Calculated properties

| Crystal | Symmetry | Method | Result |
|---|---|---|---|
| Gd3SiSe2 | Immm | r2SCAN+rVV10 | distance between the nearest gadolinium and silicon atoms 2.86 Å; distance between the nearest gadolinium and selenium atoms 2.91 Å |
| Sc4CoNi2Pt | R-3m, rhombohedral | r2SCAN meta-GGA | distance between the nearest scandium and nickel atoms 2.70 Å; distance between the nearest scandium and cobalt atoms 2.71 Å; distance between the nearest scandium and platinum atoms 2.78 Å |
| Ti8CN3 | C2/m, monoclinic | r2SCAN meta-GGA | distance between the nearest titanium and nitrogen atoms 2.09 Å; distance between the nearest titanium and carbon atoms 2.10 Å |
| MgSc5N6 | C2/m, monoclinic | r2SCAN meta-GGA | distance between the nearest scandium and nitrogen atoms 2.20 Å; distance between the nearest magnesium and nitrogen atoms 2.28 Å |
| LaCo6Si6 | P6/mmm, hexagonal | r2SCAN meta-GGA | distance between nearest silicon atoms 2.26 Å; distance between the nearest cobalt and silicon atoms 2.35 Å; distance between the nearest lanthanum and silicon atoms 2.70 Å |
| GaSb4F13 | I-4, tetragonal | r2SCAN meta-GGA | distance between the nearest antimony and fluorine atoms 1.95 Å; distance between the nearest gallium and fluorine atoms 2.63 Å |
| La2Pt4AuAs3 | P-4m2, tetragonal | r2SCAN meta-GGA | distance between the nearest platinum and arsenic atoms 2.41 Å; distance between the nearest platinum and gold atoms 2.63 Å; distance between the nearest lanthanum and platinum atoms 3.35 Å |
| ZnSnF4 | P-1, triclinic | r2SCAN meta-GGA | distance between the nearest zinc and fluorine atoms 1.99 Å; distance between the nearest tin and fluorine atoms 2.10 Å |
| V5Ge | Cmmm, orthorhombic | r2SCAN meta-GGA | distance between nearest vanadium atoms 2.53 Å; distance between the nearest vanadium and germanium atoms 2.61 Å |
| Sc4PS3 | Pm-3m, cubic | r2SCAN meta-GGA | distance between the nearest scandium and phosphorus atoms 2.62 Å; distance between the nearest scandium and sulfur atoms 2.62 Å |
| Hf2AlSi | P21/m, monoclinic | r2SCAN meta-GGA | distance between the nearest aluminum and silicon atoms 2.47 Å; distance between the nearest hafnium and silicon atoms 2.72 Å |
| MgMo2O4 | Cm, monoclinic | r2SCAN+U | distance between the nearest magnesium and oxygen atoms 1.94 Å; distance between the nearest molybdenum and oxygen atoms 2.05 Å |
| FrCuNiF6 | Imma, orthorhombic | r2SCAN+U | distance between the nearest copper and fluorine atoms 1.89 Å; distance between the nearest nickel and fluorine atoms 1.96 Å; distance between the nearest francium and fluorine atoms 3.11 Å |
| La2Sc2Ga2O | I4/mmm | r2SCAN meta-GGA | distance between the nearest scandium and oxygen atoms 2.20 Å; distance between the nearest lanthanum and oxygen atoms 2.73 Å; distance between the nearest scandium and gallium atoms 2.96 Å |
| Mg(H2PO2)2·6H2O | P42/nmc, tetragonal | r2SCAN+rVV10 | distance between the nearest hydrogen and oxygen atoms 0.98 Å; distance between the nearest hydrogen and phosphorus atoms 1.41 Å; distance between the nearest phosphorus and oxygen atoms 1.52 Å; distance between the nearest magnesium and oxygen atoms 2.03 Å |
| Ba3UZr2O9 | P-3m1, trigonal | r2SCAN+U | distance between the nearest zirconium and oxygen atoms 2.09 Å; distance between the nearest uranium and oxygen atoms 2.23 Å; distance between the nearest barium and oxygen atoms 2.98 Å |